Formula	Symmetry	Case	Theory	Remark	Result
HfCl4 adsorbed on Ge(111), with one H on each top Ge atom	-	coverage 0.80 per nm², intact	ωB97M-V//r²SCAN+rVV10	not checked against measurements	E_ad (negative values indicate attraction to the surface) -0.48 eV
scission of SiHF2* into SiHF* and F* on the (011) face of IrSi terminated by Si (axes b < a < c)	-	-	harmonic transition-state theory on optB88-vdW//rev-vdW-DF2	the same calculation in rev-vdW-DF2 missed its lab check on barriers; the saddle has no imaginary mode on a rigid slab; the barrier may be far too high, as the path may not begin at the reactant's lowest pose	log10 of the forward rate coefficient in s⁻¹ at 200 °C 9.1; log10 of the forward rate coefficient in s⁻¹ at 300 °C 9.7; log10 of the forward rate coefficient in s⁻¹ at 400 °C 10.2; log10 k_b (s⁻¹ per site, unit coverages) at 300 °C 7.5
Al(C2H5)Br2(a) → Al(C2H5)Br(a) + Br(a) on Al3Sc(111)-Al/Sc	-	-	harmonic transition-state theory on optB88-vdW//rev-vdW-DF2	the same calculation in rev-vdW-DF2 missed its lab check on barriers	log10 of the forward rate coefficient in s⁻¹ at 200 °C 11.4; log10 of the forward rate coefficient in s⁻¹ at 300 °C 11.6; log10 of the forward rate coefficient in s⁻¹ at 400 °C 11.8; log10 k_b (s⁻¹ per site, unit coverages) at 300 °C 10.7; log10 of the probability of reaction per surface impingement from the gas at 300 °C 0.0
interstitial Al in amorphous Ta40W35Si25	-	relaxed from the largest voids, mean over sites	r²SCAN	a learned potential made the glass	q_Bader(Al) at the lowest-barrier saddle point 1.27 e; Bader volume of Al at the saddle point of the lowest-barrier hop 8.4 Å3; local magnetic moment of Al at the transition state of the lowest-barrier jump 0.0 Bohr magnetons; minimum Al–neighbour separation at the saddle point of the most facile hop 2.37 Å
monoclinic HfO2	P21/c	H–Sn defect pair (H_i–Sn_Hf), charge 0, spin 1/2, about C1 symmetry, nucleus: Sn with 6 O at 2.05 to 2.34 Å, part of the defect and with the most spin	PBEsol on HSE06 geometries	this charge is never the stable one	Voronoi spin population of the atom 0.359 electrons
SiOCH(CH2N(CH3)2)(CH3) adsorbed on Cu(111)	-	-	optB88-vdW//rev-vdW-DF2	the same calculation in rev-vdW-DF2 missed its lab check	formation energy referenced to gas-phase CH4, NH3, H2O, SiH4 and H2 3.12 eV
L12 HfRh3	-	-	PBEsol + Boltzmann transport	the same calculation in r2SCAN missed its lab check	carrier mean free path of the electrons at 295 K, as the ρλ product over the electron-phonon resistivity 6.41 nm; current-weighted average mean free path of electrons at 295 K 7.87 nm
amorphous SiO2 with a surface OH density of 4.1 nm⁻²	-	N atom (bonded to 2 C and Zr; one of 3 alike) of intact adsorbed Zr(NMe2)4, coverage 0.69 per nm²	r²SCAN on r²SCAN+rVV10 geometries	one small patch, and a learned potential made the glass; the surface is metastable, as it has a lower form; at best metastable, as a reacted form is lower	net Bader charge of the nitrogen atom in the ground state -1.27 e; Q_Bader of N (final state, incl. core-hole charge) -1.21 e; core-hole-induced increase in the adsorbate's Bader electron count (overestimates CT) 0.08; range of initial-state N 1s core-level shifts among like atoms (max − min) 0.13 eV
clean α-Al2O3(0001) surface	-	O atom (bonded to H and C) of intact adsorbed acetic acid, coverage 0.73 per nm²	HSE06 ΔSCF on r²SCAN+rVV10 geometries	not checked against measurements; at best metastable, as a reacted form is lower; less sure, as electrons probably drifted into a level that the hole pulls down	BE(O 1s) − BE(O 1s of O bonded to H and C in gaseous AcOH) 0.94 eV
homogeneous gas-phase silylation step MoOCl3 + SiHCl3 → MoO(SiCl3)Cl2 + HCl	-	-	PW6B95-D3(BJ)//ωB97X-D3(BJ)	not checked against measurements	Δ_rH(298 K) 57.5 kJ/mol
interstitial oxygen in amorphous InGaZnO4 quenched at 270 K/ps	-	at a site where it rests at charge 0 as a peroxide ion, with O bonded to Ga at 1.95 Å, Zn at 2.02 Å, and O bonded to Zn at 1.95 Å, In at 2.15 Å, Fermi level at the conduction band minimum, against ½O2	r²SCAN	a learned potential made the glass; not checked against measurements, and a related check on crystals missed; one site in one model	charged-state formation energy (q = 0) 0.56 eV; charged-state formation energy (q = -2) -1.18 eV
SiF3N(CH3)2 adsorbed on RhSi(011) (MnP type, b < a < c setting) with Si termination	-	-	detailed balance with unit sticking on optB88-vdW//rev-vdW-DF2	the same calculation in rev-vdW-DF2 missed its lab check on binding energies	log₁₀ of the desorption rate coefficient in s⁻¹ at 200 °C 8.7; log₁₀ of the desorption rate coefficient in s⁻¹ at 300 °C 10.3; log₁₀ of the desorption rate coefficient in s⁻¹ at 400 °C 11.4
one H substituting for O in amorphous In-Ga-Zn oxide (In:Ga:Zn = 3:1:2)	-	mean over sites	HSE	a learned potential made the glass; not checked against measurements; in r2SCAN it would probably ionise first at some sites	minimum barrier for a single hop converting M–H to hydroxyl, q = +1 1.26 eV; lowest elementary-step migration energy of metal-bound H to another metal, charge +1 1.55 eV
dissociation of adsorbed cyclo[C(CH2CH3)CH(O)CHCHCHCH] into cyclo[C(CH2CH2)CH(O)CHCHCHCH]* and H* on Ru(10-11)	-	-	optB88-vdW//rev-vdW-DF2	the same calculation in rev-vdW-DF2 missed its lab check	activation energy (E_a) relative to the adsorbed reactant state 0.65 eV
the gas-phase ligand exchange RhF6 + Al(CH3)3 → Rh(CH3)F5 + Al(CH3)2F	-	-	transition-state theory with Eckart tunneling on PW6B95-D3(BJ)//ωB97X-D3(BJ)	not checked against measurements; in ωB97M-V at 300 °C it's limited by collisions, so only an upper bound; one step's saddle wasn't found in DFT; overstated, as the saddle lies below the reactants; the pair may be trapped as a complex	log10 of the bimolecular rate constant in cm³/(molecule·s) at 100 °C (high-pressure limit) -9.5; log10 of the bimolecular rate constant in cm³/(molecule·s) at 200 °C (high-pressure limit) -9.5; log10 of the bimolecular rate constant in cm³/(molecule·s) at 300 °C (high-pressure limit) -9.4; log10 of the bimolecular rate constant in cm³/(molecule·s) at 400 °C (high-pressure limit) -9.4
amorphous oxide with a metal composition of In:Ga:Zn = 1:1:2	-	O atom (bonded to 1 In, 1 Ga and 1 Zn; 2.86 Å from the defect) at interstitial H (charge +1; as a hydroxyl; nearest metals Ga at 2.5 Å, Zn at 2.6 Å, Zn at 2.6 Å, Ga at 2.7 Å and In at 2.7 Å)	r²SCAN	not checked against measurements; a learned potential made the glass; without the cell's charged background, about 0.2 eV higher per unit of positive charge; with the core hole its sign may differ	O 1s binding energy shift without final-state effects, relative to the O average in the defect-free film -0.12 eV; O 1s binding energy shift in the initial-state approximation, relative to the same atom without the defect 0.04 eV
clean Mo(110) single-crystal surface	-	ordered monolayer of the phosphonic acid C12H24F3O3P (R-PO(OH)2 → RPO3H* + ½ H2, R = 12,12,12-trifluorododecyl), 3.58 molecules per nm², 1 per cell	rev-vdW-DF2	this kind of calculation missed its lab check; such tilts were far too large	off-normal tilt of the molecular chains 50 °
HN(CH3)2 adspecies on the Si termination of Mo3Si(110)	-	-	rev-vdW-DF2	-	nearest surface Mo distance from adsorbate N 2.37 Å; carbon–nitrogen bond length in the adsorbate 1.48 Å
loss of NH2 from HfCl2(NH2) to give HfCl2 in the gas phase	-	-	B2GP-PLYP-D3(BJ)//ωB97X-D3(BJ)	not checked against measurements; spin-contaminated	BDE at 0 K 4.57 eV
aqueous half-reaction [CrO2F2] + 2 H2O + 3 H⁺ + 3 e⁻ ⇌ [CrF2(OH)(H2O)3]	-	-	r²SCAN-D4/SMD//B3LYP-D4 with no outer waters	the same calculation in ωB97M-V/SMD missed its lab check; the method's mean absolute error on like measurements is 0.26 V	E°_red (vs. SHE) 1.03 V
ZrO2:Ca (Pca2₁, 3.12% cation-site substitution, 1.56% of O sites vacant for charge balance)	-	(111) film at -2% biaxial strain, one quasi-random Zr31CaO63 cell, uniform polarization reversal with the polar and spacer layers swapping roles	HSE06 on r²SCAN+rVV10 geometries	not checked against measurements	polarization reversal barrier 33.3 meV per formula unit
interstitial Na atom in organosilicate glass (SiCOH) with a single methyl group per Si	-	charge 0, mean over cells	r²SCAN	the glass is a bond-switching model; charge or spin leaves the guest in some cells	Bader charge of Na at the transition state of migration 0.51 e; total magnetic moment at the transition state of migration 1 Bohr magnetons; nearest-neighbor distance of Na at the transition state of migration 2.48 Å; strain energy of the amorphous host at the migration saddle point 0.25 eV
gaseous In(NMe2)	-	name: (dimethylamido)indium	binary-encounter-Bethe (BEB) theory on Hartree-Fock orbitals with an ωB97M-V threshold	not checked against measurements	total ionization cross section at an incident electron energy of 8 eV 0.198 Å²; total ionization cross section at an incident electron energy of 10 eV 1.11 Å²; total ionization cross section at an incident electron energy of 12 eV 2.02 Å²; total ionization cross section at an incident electron energy of 15 eV 3.40 Å²; total ionization cross section at an incident electron energy of 20 eV 5.95 Å²; total ionization cross section at an incident electron energy of 30 eV 9.42 Å²
an adlayer of N(CH3)2 on Ru/Si-terminated CsCl-type RuSi(110)	-	0.97 nm² cell	rev-vdW-DF2	not checked against measurements	average formation energy ΔE_form per adsorbed species at 1.0 adsorbates/nm², with gaseous CH4, NH3 and H2 as references 1.49 eV; average formation energy ΔE_form per adsorbed species at 2.1 adsorbates/nm², with gaseous CH4, NH3 and H2 as references 1.45 eV; average formation energy ΔE_form per adsorbed species at 3.1 adsorbates/nm², with gaseous CH4, NH3 and H2 as references 1.54 eV; average formation energy ΔE_form per adsorbed species at 4.1 adsorbates/nm², with gaseous CH4, NH3 and H2 as references 1.53 eV; average formation energy ΔE_form per adsorbed species at 5.1 adsorbates/nm², with gaseous CH4, NH3 and H2 as references 1.75 eV
Mo(HCl)(NH2)Cl on β-Mo2N(001) with both Mo and N atoms in the terminating layer	-	-	rev-vdW-DF2	some starts fell apart, so it may be short-lived	Bader net charge Q_ads -0.43 e; ΔΦ upon adsorption (1 adsorbate per 1.08 nm²) -0.66 eV; ω_max of the adsorbate (harmonic) 3400 1/cm
(0001) face of beta-Si3N4 carrying 6.0 NH2 sites and 6.0 NH sites per nm²	-	band of the antisymmetric Si-N stretch of NH bonded to two Si (one mode per cell) at the reacting site before the step N-H* + Hf(NMe2)4 → N-Hf(NMe2)3* + HNMe2, 1.5 nm² cell	r²SCAN+rVV10	not checked against measurements; less sure, as it couples to atoms that were held	surface-normal component of the infrared intensity per cell 2.5 km/mol
gallium and niobium co-doped tetragonal-phase ZrO2 (P42/nmc), at 6.25% and 6.25% of cation sites, respectively	-	stress-free, one quasi-random Zr28Ga2Nb2O64 cell	r²SCAN+rVV10	-	effective coordination number of O 3.0; average bond length l_av of O 2.108 Å
zincblende InAs	-	substitutional Mg impurity at the In site (Mg_In), charge -1, no free-carrier scattering, 1e20 defects/cm³	r²SCAN + T-matrix and Boltzmann transport	this method missed its lab check on dopants that give free carriers; the defect's scattering is probably a little low; the change in the bonds probably reaches beyond the atoms calculated; the host's gap nearly or wholly closes in this functional	mean phonon-defect scattering rate τ⁻¹ at 0.5 THz from the force-constant perturbation V_K alone 0.030 ns⁻¹; mean phonon-defect scattering rate τ⁻¹ at 1 THz from the force-constant perturbation V_K alone 1.0 ns⁻¹; mean phonon-defect scattering rate τ⁻¹ at 1.5 THz from the force-constant perturbation V_K alone 12 ns⁻¹; mean phonon-defect scattering rate τ⁻¹ at 2 THz from the force-constant perturbation V_K alone 9.5 ns⁻¹
amorphous In-Ga-Zn oxide (In:Ga:Zn = 4:1:1)	-	In atom (bonded to 6 O; 2.70 Å from the defect) at interstitial H (charge -1; as a hydroxyl; nearest metals In at 2.3 Å, Zn at 2.4 Å, In at 2.6 Å, In at 2.7 Å and In at 3.4 Å)	r²SCAN	not checked against measurements; a learned potential made the glass; it may ionize in a larger cell; metals trap two of the electrons, and in HSE06 such forms are almost never as stable as charge +1; includes a lasting rearrangement of the glass; without the cell's charged background, about 0.2 eV higher per unit of positive charge; with the core hole its sign may differ	In 1s binding energy shift without final-state effects, relative to the In average in the defect-free film -0.32 eV; In 1s binding energy shift in the initial-state approximation, relative to the same atom without the defect -0.15 eV
fcc Cu(111) / δ-Ni2Si(010) junction	-	listed from the bottom up, matched at 20:3 surface cells, strained by up to 2.3%, each crystal's close-packed rows turned from the last one's by 1°	r²SCAN	this method missed its lab check; an idealized interface	work of adhesion between lower Cu and upper Ni2Si 3.07 J m⁻²
the gas-phase dissociative ionization e⁻ + IrH(PF3)3 → Ir(PF3)3 + H⁺ + 2 e⁻	-	-	B2GP-PLYP-D3(BJ)//ωB97X-D3(BJ)	not checked against measurements	0 K thermochemical threshold energy 17.04 eV
S on the Ni site at the (110) twin boundary in MnP-type NiSi	-	one solute atom per 0.68 nm²	GGA-PBEsol	not checked against measurements; the fracture surfaces are metastable	change in Griffith work of interfacial separation per solute atom (Rice-Wang, negative if embrittling), solute at the energetically preferred site on either fracture surface -4.07 eV